Q: What does r2SCAN-D4/SMD//B3LYP-D4 give for Ge–Ge bond oxidation in GeH<sub>2</sub>(GeH<sub>3</sub>)-GeH<sub>3</sub> (a germanium cluster model) by Cl<sub>2</sub> in aqueous solution (extra explicit H2O: 3, etchant: 1 mol/L, mechanism: one-step oxidation) (remark: this method missed its lab check; the change with temperature is unreliable; ωB97M-V's barriers for Ge and SiGe are far above those from measured etch rates)?
A: The lg(k/s⁻¹) per bond from Eyring theory at 80 °C and c(etchant) = 1 mol/L is 2.3.

Q: What does r2SCAN-D4/SMD//B3LYP-D4 give for the hydrolytic cleavage of the Si–N bond in water, aided by H<sub>3</sub>PO<sub>4</sub>, at a SiF-NH vertex of the otherwise H-capped Si<sub>4</sub>(NH)<sub>6</sub> cage used to model silicon nitride (1 M etchant, 3 more waters treated explicitly, associative channel) (remark: this method missed its lab check; the change with temperature is unreliable; ωB97M-V's Si-N barriers are far below those from measured etch rates)?
A: The lg(k/s⁻¹) per bond from Eyring theory at 80 °C and c(etchant) = 1 mol/L is 8.2 and the lg(k/s⁻¹) per bond from Eyring theory at 160 °C and c(etchant) = 1 mol/L is 7.4.

Q: What does ωB97M-V/C-PCM//B3LYP-D4 give for the aqueous oxidation of the Si-Si bond of SiH-Si under the dimer of a nine-atom cage cut from Si(100) and capped with H (a cluster model of silicon) by H2O2 (1 M etchant, +3 explicit H2O, multi-step oxidation) (remark: this method missed its lab check; the change with temperature is unreliable)?
A: The lg(k/s⁻¹) per bond from Eyring theory at 80 °C and c(etchant) = 1 mol/L is -9.2.

Q: What does r2SCAN-D4/SMD//B3LYP-D4 give for the aqueous scission of the silicon–oxygen bond in Si(OH)F<sub>2</sub>-OSiH<sub>3</sub> (a molecular model for SiO<sub>2</sub>) by HF in the presence of H<sub>3</sub>O⁺ (explicit solvation by 3 extra waters, 1 molar etchant in preassociated form, associative channel) (remark: this method missed its lab check; the change with temperature is unreliable)?
A: The lg(k/s⁻¹) per bond from Eyring theory at 80 °C and c(preassociated etchant) = 1 mol/L is 4.8.

Q: What does PBE0-D3(BJ)/SMD//B3LYP-D4 give for the breaking of the Al-N bond in a cluster model of AlN, Al(OH)<sub>2</sub>(H<sub>2</sub>O)-NHAl(OH)<sub>2</sub>(H<sub>2</sub>O), on reaction with HBr in the aqueous phase (1 M pre-complexed etchant, +3 explicit H2O, direct reaction, no adduct formed) (remark: this method missed its lab check; the change with temperature is unreliable; the metal has fewer neighbors than in many solids, so may react far more easily than its film; the metal may hold too few waters; ωB97M-V's barriers on metals are below measured ones; forms with a further bridge, which can be much lower, were left out)?
A: The lg(k/s⁻¹) per bond from Eyring theory at 80 °C and c(preassociated etchant) = 1 mol/L is 3.4.

Task: estimate the r2SCAN-D4/SMD//B3LYP-D4 result for Si-O bond breaking by H<sub>2</sub>F<sub>3</sub>⁻(aq) in SiO<sub>2</sub> modeled as a Si(OH)<sub>2</sub>F-OSiH<sub>3</sub> cluster (1 M etchant, 3 more waters treated explicitly, associative channel) (remark: this method missed its lab check; the change with temperature is unreliable).
Answer: lg(k/s⁻¹) per bond from Eyring theory at 80 °C and c(etchant) = 1 mol/L 7.8

Q: What does LC-ωPBE-D3(BJ)/SMD//B3LYP-D4 give for the reaction in which H<sub>3</sub>PO<sub>4</sub> cleaves the B–O bond of the borosilicate glass model fragment B(OH)<sub>2</sub>-OSi(OH)<sub>3</sub> in an aqueous medium (1 M etchant, 2 more waters treated explicitly, associative channel) (remark: this method missed its lab check; the change with temperature is unreliable)?
A: The lg(k/s⁻¹) per bond from Eyring theory at 80 °C and c(etchant) = 1 mol/L is 3.2 and the lg(k/s⁻¹) per bond from Eyring theory at 160 °C and c(etchant) = 1 mol/L is 3.0.

Q: What does r2SCAN-D4/SMD//B3LYP-D4 give for the aqueous cleavage of the Si-Si bond of SiH2-SiH2 in the ring SiH2(SiH2)3 (a cluster model of amorphous silicon) by HF (1 M etchant, 3 more waters treated explicitly, associative channel) (remark: this method missed its lab check; the change with temperature is unreliable)?
A: The lg(k/s⁻¹) per bond from Eyring theory at 80 °C and c(etchant) = 1 mol/L is 1.4.

Task: estimate the LC-ωPBE-D3(BJ)/SMD//B3LYP-D4 result for the aqueous cleavage of the Si-O bond of Si(CH3)2(OSi(CH3)3)-OSi(CH3)3 by acid hydrolysis with H3O⁺ (reactants plus 3 explicit H2O, etchant conc. 1 M, direct non-adduct route) (remark: this method missed its lab check; the change with temperature is unreliable; the vibrations don't confirm a saddle; probably too high, as the hydronium must stay beside the bond).
Answer: lg(k/s⁻¹) per bond from Eyring theory at 80 °C and c(etchant) = 1 mol/L -2.2 and lg(k/s⁻¹) per bond from Eyring theory at 160 °C and c(etchant) = 1 mol/L -1.2

Task: estimate the PBE0-D3(BJ)/SMD//B3LYP-D4 result for the aqueous cleavage of the Ga-As bond of Ga(OH)2(H2O)-AsH2 (a cluster model of GaAs) by acid hydrolysis with H3O⁺ (no further explicit waters, etchant at 1 mol/L, hydrolysis) (remark: this method missed its lab check; the change with temperature is unreliable; the metal has fewer neighbors than in many solids, so may react far more easily than its film; the metal may hold too few waters; with so few waters the separated reactants lie too high, so the etchant seems too reactive; ωB97M-V's barriers on metals are below measured ones).
Answer: lg(k/s⁻¹) per bond from Eyring theory at 80 °C and c(etchant) = 1 mol/L 2.6 and lg(k/s⁻¹) per bond from Eyring theory at 160 °C and c(etchant) = 1 mol/L 4.6

Task: estimate the PBE0-D3(BJ)/SMD//B3LYP-D4 result for the aqueous cleavage of the Si-H bond of Si(SiH3)3-H (a cluster model of silicon) by water (helped by ethylenediamine) (1 M etchant, 3 more waters treated explicitly, associative channel) (remark: this method missed its lab check; the change with temperature is unreliable).
Answer: lg(k/s⁻¹) per bond from Eyring theory at 80 °C and c(etchant) = 1 mol/L -0.9

Q: What does PBE0-D3(BJ)/SMD//B3LYP-D4 give for Si nitride Si-N scission by H<sub>3</sub>PO<sub>4</sub> (Si(NH<sub>2</sub>)<sub>2</sub>F-NHSiH<sub>3</sub> cluster, aqueous phase) (1 M etchant, 6 more waters treated explicitly, associative channel) (remark: this method missed its lab check; the change with temperature is unreliable; probably overstates the barrier, as another protonated group would leave first; ωB97M-V's Si-N barriers are far below those from measured etch rates)?
A: The lg(k/s⁻¹) per bond from Eyring theory at 80 °C and c(etchant) = 1 mol/L is 7.7 and the lg(k/s⁻¹) per bond from Eyring theory at 160 °C and c(etchant) = 1 mol/L is 8.8.

Q: What does LC-ωPBE-D3(BJ)/SMD//B3LYP-D4 give for the aqueous cleavage of the Ge-Ge bond of GeH2(GeH3)-GeH3 (a cluster model of germanium) by HF with HCl (3 further explicit waters, etchant at 1 mol/L, its parts already together, direct path with no adduct) (remark: this method missed its lab check; the change with temperature is unreliable; ωB97M-V's barriers for Ge and SiGe are far above those from measured etch rates)?
A: The lg(k/s⁻¹) per bond from Eyring theory at 80 °C and c(preassociated etchant) = 1 mol/L is -13.9.

Q: What does LC-ωPBE-D3(BJ)/SMD//B3LYP-D4 give for H<sub>3</sub>O⁺-mediated Si–C bond hydrolysis in SiF<sub>3</sub>–CH<sub>3</sub> (low-k SiCOH cluster model) in aqueous solution (1 M etchant, 3 more waters treated explicitly, associative channel) (remark: this method missed its lab check; the change with temperature is unreliable; probably too high, as the hydronium must stay beside the bond)?
A: The lg(k/s⁻¹) per bond from Eyring theory at 80 °C and c(etchant) = 1 mol/L is -15.8 and the lg(k/s⁻¹) per bond from Eyring theory at 160 °C and c(etchant) = 1 mol/L is -12.5.

Q: What does ωB97M-V/C-PCM//B3LYP-D4 give for the aqueous oxidation of the Si-H bond of Si-H at a corner of a ten-atom cage cut from silicon and capped with H, as on a (111) face (a cluster model of silicon) by H2O2 (3 further explicit waters, etchant at 1 mol/L, multistep oxidation) (remark: this method missed its lab check; the change with temperature is unreliable)?
A: The lg(k/s⁻¹) per bond from Eyring theory at 80 °C and c(etchant) = 1 mol/L is -10.9.

Task: estimate the r2SCAN-D4/SMD//B3LYP-D4 result for the aqueous cleavage of the Ti-N bond of Ti(OH)3-NHTi(OH)3 (a cluster model of the oxidised surface of a nitride of Ti) by water (helped by NH3) (3 further explicit waters, etchant at 1 mol/L, hydrolysis) (remark: this method missed its lab check; the change with temperature is unreliable; the metal has fewer neighbors than in many solids, so may react far more easily than its film; the metal may hold too few waters; ωB97M-V's barriers on metals are below measured ones; forms with a further bridge, which can be much lower, were left out).
Answer: lg(k/s⁻¹) per bond from Eyring theory at 80 °C and c(etchant) = 1 mol/L 9.6

Task: estimate the LC-ωPBE-D3(BJ)/SMD//B3LYP-D4 result for the aqueous scission of the silicon–oxygen bond in Si(OH)F<sub>2</sub>-OSiH<sub>3</sub> (a molecular model for SiO<sub>2</sub>) by H<sub>3</sub>PO<sub>4</sub> in the presence of H<sub>3</sub>O⁺ (explicit solvation by 3 extra waters, 1 molar etchant in preassociated form, associative channel) (remark: this method missed its lab check; the change with temperature is unreliable).
Answer: lg(k/s⁻¹) per bond from Eyring theory at 80 °C and c(preassociated etchant) = 1 mol/L 3.0 and lg(k/s⁻¹) per bond from Eyring theory at 160 °C and c(preassociated etchant) = 1 mol/L 3.0

Task: estimate the PBE0-D3(BJ)/SMD//B3LYP-D4 result for the breaking of the Ge-O bond of Ge(OH)<sub>3</sub>-OH with H<sub>3</sub>PO<sub>4</sub> as the aqueous etchant (1 M etchant, 3 more waters treated explicitly, associative channel) (remark: this method missed its lab check; the change with temperature is unreliable).
Answer: lg(k/s⁻¹) per bond from Eyring theory at 80 °C and c(etchant) = 1 mol/L 6.2 and lg(k/s⁻¹) per bond from Eyring theory at 160 °C and c(etchant) = 1 mol/L 5.5

Q: What does PBE0-D3(BJ)/SMD//B3LYP-D4 give for the aqueous cleavage of the B-O bond of B(OH)2-OSi(OH)3 (a cluster model of borosilicate glass) by H2SO4 (3 further explicit waters, etchant at 1 mol/L, its parts already together, associative path) (remark: this method missed its lab check; the change with temperature is unreliable)?
A: The lg(k/s⁻¹) per bond from Eyring theory at 80 °C and c(preassociated etchant) = 1 mol/L is 2.2 and the lg(k/s⁻¹) per bond from Eyring theory at 160 °C and c(preassociated etchant) = 1 mol/L is 2.3.

Q: What does r2SCAN-D4/SMD//B3LYP-D4 give for the aqueous SiF<sub>3</sub>-CH<sub>2</sub>SiH<sub>3</sub> + HF<sub>2</sub>⁻ reaction (Si-C bond broken, SiC or SiCO cluster model) (1 M etchant, 3 more waters treated explicitly, associative channel) (remark: this method missed its lab check; the change with temperature is unreliable)?
A: The lg(k/s⁻¹) per bond from Eyring theory at 80 °C and c(etchant) = 1 mol/L is -1.9.

Q: What does r2SCAN-D4/SMD//B3LYP-D4 give for the aqueous cleavage of the Si-Cl bond of SiH2(SiH3)-Cl (a cluster model of silicon after a halogen's etch) by acid hydrolysis with H3O⁺ (3 further explicit waters, etchant at 1 mol/L, associative path) (remark: this method missed its lab check; the change with temperature is unreliable; probably too high, as the hydronium must stay beside the bond)?
A: The lg(k/s⁻¹) per bond from Eyring theory at 80 °C and c(etchant) = 1 mol/L is 2.4 and the lg(k/s⁻¹) per bond from Eyring theory at 160 °C and c(etchant) = 1 mol/L is 2.5.

Q: What does ωB97M-V/C-PCM//B3LYP-D4 give for the cleavage of the Si–H bond in the silicon cluster model Si(SiH<sub>3</sub>)<sub>3</sub>–H by HF in aqueous solution (reactants plus 3 explicit H2O, etchant conc. 1 M, direct non-adduct route) (remark: this method missed its lab check; the change with temperature is unreliable)?
A: The lg(k/s⁻¹) per bond from Eyring theory at 80 °C and c(etchant) = 1 mol/L is -5.9.

Q: What does r2SCAN-D4/SMD//B3LYP-D4 give for the aqueous oxidation of the Si-C bond of Si(OH)3-CH3 (a cluster model of a low-k organosilicate) by peracetic acid (1 M etchant, +3 explicit H2O, multi-step oxidation) (remark: this method missed its lab check; the change with temperature is unreliable)?
A: The lg(k/s⁻¹) per bond from Eyring theory at 80 °C and c(etchant) = 1 mol/L is -3.2.

Q: What does PBE0-D3(BJ)/SMD//B3LYP-D4 give for aqueous-phase F⁻-induced B–O cleavage of the borosilicate glass model BF<sub>2</sub>–OSi(OH)<sub>3</sub> (1 M etchant, 3 more waters treated explicitly, associative channel) (remark: this method missed its lab check; the change with temperature is unreliable; a lower path may exist)?
A: The lg(k/s⁻¹) per bond from Eyring theory at 80 °C and c(etchant) = 1 mol/L is -7.3.

Q: What does PBE0-D3(BJ)/SMD//B3LYP-D4 give for hydrolytic Si–Si cleavage by solvent water at a SiHF-Si edge position of the H-passivated Si10 cage mimicking Si(100) (3 additional explicit water molecules, pure water, associative mechanism) (remark: this method missed its lab check; the change with temperature is unreliable)?
A: The common logarithm of the transition-state theory (TST) rate per bond per second in pure water at 80 °C is 0.5 and the common logarithm of the transition-state theory (TST) rate per bond per second in pure water at 160 °C is 1.3.

Task: estimate the PBE0-D3(BJ)/SMD//B3LYP-D4 result for aqueous-phase scission of the germanium–oxygen bond in GeCl<sub>2</sub>(OH)-OGeH<sub>3</sub> (a molecular model for GeO<sub>2</sub>) by H<sub>2</sub>O<sub>2</sub> (whose oxygen–oxygen bond stays intact) (1 M etchant, 3 more waters treated explicitly, associative channel) (remark: this method missed its lab check; the change with temperature is unreliable).
Answer: lg(k/s⁻¹) per bond from Eyring theory at 80 °C and c(etchant) = 1 mol/L 2.8

Task: estimate the LC-ωPBE-D3(BJ)/SMD//B3LYP-D4 result for the oxidation of the Ge–H bond in the Ge cluster model Ge(GeH<sub>3</sub>)<sub>2</sub>F-H by peracetic acid in aqueous solution (1 M etchant, +3 explicit H2O, multi-step oxidation) (remark: this method missed its lab check; the change with temperature is unreliable; B3LYP-D4 and ωB97M-V disagree, so the saddle may be misplaced; ωB97M-V's barriers for Ge and SiGe are far above those from measured etch rates).
Answer: lg(k/s⁻¹) per bond from Eyring theory at 80 °C and c(etchant) = 1 mol/L -10.3

Q: What does ωB97M-V/C-PCM//B3LYP-D4 give for the aqueous cleavage of the Si-O bond of Si(OH)-O at a corner of the cage Si4O6, whose other corners bear H (a cluster model of SiO2) by F⁻ (1 M etchant, 3 more waters treated explicitly, associative channel) (remark: this method missed its lab check; the change with temperature is unreliable)?
A: The lg(k/s⁻¹) per bond from Eyring theory at 80 °C and c(etchant) = 1 mol/L is 6.7.

Task: estimate the ωB97M-V/C-PCM//B3LYP-D4 result for the aqueous cleavage of the Si-O bond of Si(OSiH3)3-OH (a cluster model of SiO2) by HO2⁻ (keeping its O-O bond) (3 further explicit waters, etchant at 1 mol/L, associative path) (remark: this method missed its lab check; the change with temperature is unreliable).
Answer: lg(k/s⁻¹) per bond from Eyring theory at 80 °C and c(etchant) = 1 mol/L 2.0

Q: What does ωB97M-V/C-PCM//B3LYP-D4 give for Si–H bond cleavage in the silicon cluster model SiH(SiH<sub>3</sub>)<sub>2</sub>-H by OH⁻ in aqueous solution (1 M etchant, 2 more waters treated explicitly, associative channel) (remark: this method missed its lab check; the change with temperature is unreliable; rough, as its top isn't a saddle)?
A: The lg(k/s⁻¹) per bond from Eyring theory at 80 °C and c(etchant) = 1 mol/L is 4.1.

Task: estimate the ωB97M-V/C-PCM//B3LYP-D4 result for the In(OH)<sub>2</sub>(H<sub>2</sub>O)-AsH<sub>2</sub> + H<sub>2</sub>O<sub>2</sub> reaction in water (In–As bond oxidation, cluster model of InAs) (1 M etchant, +3 explicit H2O, multi-step oxidation) (remark: this method missed its lab check; the change with temperature is unreliable; B3LYP-D4 and ωB97M-V disagree, so the saddle may be misplaced; probably too high, as this functional overestimates saddles with a long O-O bond; the metal has fewer neighbors than in many solids, so may react far more easily than its film; the metal may hold too few waters; ωB97M-V's barriers on metals are below measured ones).
Answer: lg(k/s⁻¹) per bond from Eyring theory at 80 °C and c(etchant) = 1 mol/L -7.3

Task: estimate the r2SCAN-D4/SMD//B3LYP-D4 result for the aqueous cleavage of the Si-O bond of SiH(SiH3)2-OH (a cluster model of silicon) by HF2⁻ (1 M etchant, 3 more waters treated explicitly, associative channel) (remark: this method missed its lab check; the change with temperature is unreliable).
Answer: lg(k/s⁻¹) per bond from Eyring theory at 80 °C and c(etchant) = 1 mol/L 4.7